DD-PBE0 on HSE06 geometries predicts that the vacancy-H pair (V(O)–H(i)) in m-hafnium dioxide (charge -2, spin 1/2, on the O site with 4 Hf at a mean 2.20 Å, about C1 symmetry, nucleus: O with 4 Hf at 2.06 to 2.31 Å and 1 H at 2.21 Å, 4.02 Å from the atom with the most spin) has a ¹⁷O hyperfine coupling (Axx + Ayy + Azz)/3 of -7.40 MHz, an A_dip(¹⁷O) (A∥ = A_iso + 2A_dip) of -2.85 MHz, a ¹⁷O NQCC of -0.81 MHz and a net spin within the atom's Voronoi cell of 0.041 electrons.

r2SCAN on HSE06 geometries gives the C-P pair (CSi–PSi) in α-quartz silicon dioxide [P3_221] (charge 0, spin 1/2, about C1 symmetry, nucleus: O with 1 C at 1.35 Å and 1 Si at 1.62 Å, 1.35 Å from the atom with the most spin) (remark: this charge is never the stable one; in a test radical the isotropic part was over 25% off the all-electron value) a ¹⁷O hyperfine coupling (Axx + Ayy + Azz)/3 of -26.6 MHz and an A_dip(¹⁷O) (A∥ = A_iso + 2A_dip) of -16.5 MHz.